When rutile TiO2 codoped with 1 Be_Ti and 2 Sb_Ti per 16 f.u. (most stable of the configurations tested, unstressed, P1 space group) is calculated with PBEsol (remark: not checked against measurements; the rutile cell is partly reconstructed; the rutile cell can't hold a distortion that may lower it), the computed band gap E_g is 2.00 eV.

When C on B's site next to C on B's site in h-BN (P63/mmc) (at the measured lattice, charge +1, C2v symmetry, atom: the other of the defect's two C, with 3 N as neighbours) is calculated with RPBE, the largest wavenumber from the one-atom partial Hessian (rest of the lattice frozen) is 1167 cm⁻¹.

We ran optB88-vdW//rev-vdW-DF2 on the elementary step Rh(MeNC(Me)NMe)(CO)2* → Rh(CH3NC(CH3)NCH2)(CO)2* + H* on an B-precovered (23.5 nm⁻²) Rh(111) slab (1.57 nm² cell, Me-amd: N,N'-dimethylacetamidinate) (remark: the same calculation in rev-vdW-DF2 missed its lab check on clean surfaces' barriers; the surface itself rearranges; an adsorbed state may be short-lived; the layer has a lower arrangement that the search missed; the search may have missed a lower arrangement of the layer) and found that its activation energy (E_a) relative to the adsorbed reactant state is 0.45 eV.

When the aqueous Y(OH)2(H2O)-OY(OH)2(H2O) + H3PO4 reaction (Y–O cleavage, Y2O3 cluster model) (microsolvated by 3 additional H2O, etchant at 1 M, associative route (new group binds the metal first), not the lowest identified) is calculated with PBE0-D3(BJ)/SMD//B3LYP-D4 (remark: this method missed its lab check; the metal has fewer neighbors than in many solids, so may react far more easily than its film; the metal may hold too few waters; ωB97M-V's barriers on metals are below measured ones; forms with a further bridge, which can be much lower, were left out), the ΔG‡ at 25 °C (maximum rise in G from the reactants or any prior minimum) is 54.8 kJ/mol.

We ran r²SCAN molecular dynamics on one impact of a neutral 50 eV Ar atom on Si(111) with one CH3 on each top-layer Si atom (incident along the normal, on a line that passes 1.03 Å from H 2.3 Å above the top and 1.30 Å from H 2.3 Å above the top, slab at 0 K) (remark: the slab is thin for this impact; one trajectory, not a mean) and found that its max. Ar depth relative to the highest host atom (positive below, negative above) is 4.80 Å.

When reaction of aqueous NH2O⁻ with the SiH2(OH)–SbH2 cluster (Sb-doped Si model) breaking the Si–Sb bond (3 additional explicit water molecules, 1 M etchant, associative mechanism) is calculated with PBE0-D3(BJ)/SMD//B3LYP-D4 (remark: this method missed its lab check), the Gibbs free energy of the product complex relative to the separated reactants at 25 °C is -66.2 kJ/mol.

We ran HSE06 on r²SCAN geometries on a Ga atom (bonded to 5 O; 2.56 Å from the defect) at interstitial H (charge +1; as a hydroxyl; nearest metals Ga at 2.4 Å, Zn at 2.5 Å, Zn at 2.5 Å, Ga at 2.6 Å and Ga at 2.8 Å) in amorphous oxide of Ga and Zn in the atomic ratio 5:1 (remark: such values missed their lab check; a learned potential made the glass) and found that its ⁷¹Ga quadrupole coupling constant (C_Q) is -7.8 MHz.

When an In atom (bonded to 6 O; 3.24 Å from the defect) at interstitial H (charge +1; as a hydroxyl; nearest metals Zn at 2.5 Å, Zn at 2.5 Å, Zn at 2.6 Å, In at 2.7 Å and In at 3.2 Å) in amorphous InGaZnO_x (In/Ga/Zn molar ratio 2/1/3) is calculated with r²SCAN (remark: not checked against measurements; a learned potential made the glass; includes a lasting rearrangement of the glass; without the cell's charged background, about 0.2 eV higher per unit of positive charge; with the core hole its sign may differ), the initial-state contribution to the In 1s binding energy shift from the average over In atoms in the defect-free film is -0.47 eV and the defect-induced initial-state shift in the In 1s binding energy of the same atom is -0.11 eV.

We ran r²SCAN+rVV10//rev-vdW-DF2 on Si3H8* dissociation to SiH3SiH2* and SiH3* on the Si-terminated NbSi2(10-12) surface at a precoverage of 5.2 I nm⁻² (surface cell area 1.53 nm²) (remark: not checked against measurements; an adsorbed state may be short-lived; the layer rearranges into a higher form than its reference, and a lower one may exist) and found that its reaction energy with each species adsorbed separately is -1.03 eV.

When cleavage of iodine from surface-bound AlF2I, with AlF2 and I both staying adsorbed, on Ni2Al3(10-11) terminated by aluminum is calculated with RPBE//rev-vdW-DF2 (remark: this method puts whole depositions too far uphill), the reaction energy with each species adsorbed separately is -0.05 eV.

We ran HSE06 on r²SCAN geometries on a Zn atom (bonded to 4 O; 3.48 Å from the defect) at an O vacancy (charge 0; the missing O was bonded to 1 Ga and 2 Zn; nearest metals Zn at 1.6 Å, Zn at 1.6 Å, Ga at 1.6 Å, Zn at 3.3 Å and Zn at 3.4 Å) in amorphous oxide of Ga and Zn in the atomic ratio 1:2 (remark: such values missed their lab check; a learned potential made the glass) and found that its ⁶⁷Zn NQCC (C_Q) is 36.9 MHz.

We ran PBEsol on scandium-doped Hf0.5Zr0.5O2 in the polar Pca2_1 phase, Sc on 12.5% of cation sites with compensating V_O on 3.12% of O sites (in-plane cell vectors of the polar phase's (001) plane scaled by +2% biaxial strain, own orientation of lowest energy, one special quasi-random Hf14Zr14Sc4O62 cell) (remark: not checked against measurements) and found that its computed band gap E_g (counting any defect levels) is 3.60 eV.

We ran r²SCAN+rVV10 on wurtzite-type ZnO containing Sc at 8.33% of cation sites and charge-balancing cation vacancies at 4.17% of cation sites (zero pressure, one Zn42Sc4O48 SQS) (remark: not checked against measurements; functionals disagree widely) and found that its thickness coupling coefficient kt² is 16.6 %.

When an O atom (bonded to 2 In and 1 Ga; 3.90 Å from the defect) at an O vacancy holding one H (charge +1; as H on metal; the missing O was bonded to 2 In and 1 Ga; nearest metals Ga at 2.0 Å, In at 2.1 Å, In at 2.2 Å, In at 3.4 Å and In at 3.6 Å) in amorphous oxide of In and Ga in the atomic ratio 2:1 is calculated with LAK on r²SCAN geometries (remark: such values missed their lab check; a learned potential made the glass; includes a lasting rearrangement of the glass), the ¹⁷O QCC (C_Q) is 3.31 MHz.

We ran transition-state theory on HSE06-D3(BJ)//r²SCAN+rVV10 on the etch step (*Ge)2(*GeH)Si(OH) + H2O(g) → (*Ge)(*GeH)Si(OH)2 + *GeH (H2O breaking the Si-Ge back bond) on Si0.5Ge0.5(100) with Si–OH and Ge–H on every dimer, alternating between the two sides of the row (at the silicon atom that originally has one 1.66 Å Si-O bond and 2.38, 2.39 and 2.46 Å Si-Ge bonds, losing the 2.39 Å bond, 1.22 nm² per cell) (remark: r2SCAN+rVV10 missed its lab check on barriers; one random arrangement of the alloy) and found that its base-10 logarithm of the reaction rate in s⁻¹ per unoccupied site, starting from the gaseous reactant at 1 Torr and 25 °C is -14.6, its base-10 logarithm of the reaction rate in s⁻¹ per unoccupied site, starting from the gaseous reactant at 1 Torr and 250 °C is -7.8, its base-10 logarithm of the reaction rate in s⁻¹ per unoccupied site, starting from the gaseous reactant at 1 Torr and 600 °C is -4.0, its log10 of the elementary-step rate constant in s⁻¹ from the adsorbed state at T = 25 °C is -13.8, its log10 of the elementary-step rate constant in s⁻¹ from the adsorbed state at T = 250 °C is -2.9 and its log10 of the elementary-step rate constant in s⁻¹ from the adsorbed state at T = 600 °C is 2.9.

When the aqueous oxidation of the Si-Si bond of SiH2F-SiH3 (a cluster model of silicon) by H2O2 with HF (3 further explicit waters, etchant at 1 mol/L, its parts already together, one-step oxidation) is calculated with ωB97M-V/SMD//B3LYP-D4 (remark: this method missed its lab check), the Gibbs free energy of the reactant complex relative to the separated reactants at 25 °C is 21.5 kJ/mol, the activation Gibbs energy ΔG‡ with respect to separated reactants, 3 Si–O bonds forming as Si–Si and O–O bonds break, with 4 H transfers, 25 °C is 76.5 kJ/mol and the Gibbs free energy of the product complex relative to the separated reactants at 25 °C is -522.5 kJ/mol.